First-principles data

LuFClI (R3m) by PBEsol+D3(BJ) -> me* 0.63 m₀
AcK2SbSe4 (P2/m) by DSH -> computed band-gap energy 2.2 eV